Within ωB97M-V//r²SCAN+rVV10, the reaction Mn(OH)* + Cl* → Mn vacancy + MnCl(OH)(g) at a top Mn atom (originally bonded to 5 Cl) on (10-14) surface of MnCl2 (lateral cell area of 1.58 nm²) (remark: not checked against measurements) is found to have a desorption energy of the etch product of 3.65 eV.
Within r²SCAN-D4/SMD//B3LYP-D4, the aqueous-phase reaction of F⁻ with Si(OH)3-SiH2SiH3 (Si cluster model) that breaks the Si-Si bond (3 additional explicit H₂O, etchant at 1 mol L⁻¹, associative reaction path) (remark: this method missed its lab check) is found to have a Gibbs energy barrier at 25 °C (largest rise from the reactants or any minimum reached first) of 36.1 kJ/mol and a log10 of the Eyring rate per bond in s⁻¹ (25 °C, 1 mol/L of etchant) of 6.5.
Within RPBE ΔSCF on r²SCAN+rVV10 geometries, a surface Cu atom (bonded to 9 Cu, and to 2 Co of the adsorbate; level with the adsorbate-free surface's top heavy atom) beside the adsorbed product of the step CCTBA → CO* + C11H10Co2O5* (CCTBA dissociates at its Co-C bond) on adsorbate-free Cu (111) facet (surface coverage 1.14 nm⁻²) (remark: its lab check passed, but had no case like this; the product may have lower forms) is found to have a core-level Cu 2p3/2 binding energy (from the Fermi level, calibrated to one measured line) of 932.65 eV and a core-level Cu 2p3/2 binding-energy shift (relative to the substrate's own line) of -0.16 eV.
The reaction N-GaMe2* + N → N-GaMe(CH2)* + NH (hydrogen abstraction by a radical; following N-H* + GaMe3 → N-GaMe2* + CH4; the grafted Ga is bonded to one N and one NH2 of the surface) on (NH2 + H)/GaN(10-10) at a coverage of one NH2 on each surface Ga and one H on each surface N (periodic cell with a 0.99 nm² cross section) was studied in r²SCAN+rVV10, where its zero-point correction to the activation barrier (from the adsorbed state) equals -0.18 eV, its zero-point correction to the transition-state energy (relative to the separated reactants) equals -0.17 eV and its zero-point correction to the reaction energy (from the separated reactants to the separated products) equals -0.16 eV.
Within DFT-r2SCAN, a Ga atom (bonded to 4 O; 3.36 Å from the defect) at an O vacancy (charge 0; the missing O was bonded to 2 Ga and 1 Zn; nearest metals Ga at 1.3 Å, Zn at 1.9 Å, Ga at 2.7 Å, Zn at 2.8 Å and In at 3.4 Å) in a-In–Ga–Zn–O with cation ratio In:Ga:Zn = 2:1:2 (remark: not checked against measurements; a learned potential made the glass; includes a lasting rearrangement of the glass; with the core hole its sign may differ) is found to have an initial-state Ga 1s binding-energy shift (relative to its element's mean in the defect-free film) of -0.23 eV and an initial-state Ga 1s binding-energy shift (relative to the same atom without the defect) of 0.06 eV.
Within r²SCAN on r²SCAN+rVV10 geometries, a surface O atom (bonded to Ge, and to Ga of the adsorbate; level with the adsorbate-free surface's top heavy atom) beside the adsorbed product of the step O-H* + GaMe3 → O-GaMe2* + CH4 on Ge(100)-2×1 surface saturated with H–Ge–Ge–OH dimers, all oriented the same way within a row (surface coverage 0.78 nm⁻²) (remark: the product may have lower forms) is found to have a Bader charge of O (ground state) of -1.25 e and a Bader charge of O (with the core hole, counting its charge) of -0.76 e.
Ca on Al's site next to Li on Al's site in wurtzite AlN (space group P63mc) (in its lowest form at each charge) was studied in DFT-HSE06 (remark: not checked against measurements), where its change in formation energy at a hydrostatic volume change of -1.5% (charge 0) equals 272 meV, its change in formation energy at a hydrostatic volume change of +1.5% (charge 0) equals -280 meV, its change in formation energy at -2% biaxial strain in the (001) plane (charge 0) equals 403 meV, its change in formation energy at +2% biaxial strain in the (001) plane (charge 0) equals -566 meV, its change in formation energy at -1% strain under uniaxial stress along [100] in the most favourable orientation (charge 0) equals -42 meV and its change in formation energy at +1% strain under uniaxial stress along [100] in the most favourable orientation (charge 0) equals -164 meV.
Within DFT-r2SCAN, interstitial O near SiO2 on the (0001) and (000-1) faces of 4H-SiC (0.6 Å into the amorphous SiO2 from interface 2, the C face, (000-1), of 4H-SiC against SiO2, bonded to 1 C + 2 Si at charge +2, bonded to 2 Si at charge -2) (remark: one site in one model; one charge is only metastable; its depth differs with its charge; the same calculation in HSE06 missed its lab check) is found to have a transition level above valence band of 4H-SiC (+2/0) of -0.54 eV.